DFT-HSE06 gives the Cd2SeTe (110) surface (I-42d, No. 122) (4.4 Å film) a ⟨dNN⟩ of 2.633 Å, a slab thickness d between the centres of the outermost atoms of 2.975 Å and a shortest interatomic distance of 2.583 Å.
r2SCAN+rVV10 gives ZrNb2Te6 (C2/m, No. 12) a density of states N(E) averaged over approximately EF ± 0.2 eV of 0.505 states/eV per atom.
DFT-PBEsol predicts that a neutral Zr-on-Cu antisite in Sc2ZrNiCu2Al3 (Amm2) (36-atom cell) has a density of states N(E) averaged over approximately EF ± 0.4 eV of 0.700 states/eV per atom.
rev-vdW-DF2 predicts that a neutral Pd vacancy (8-fold site) in HfTi3Pd2 (P4mm) (24-atom cell, from the pure elements) (remark: doubtful: it includes the strain energy of another functional's geometry) has a defect formation enthalpy ΔHf of 2.50 eV.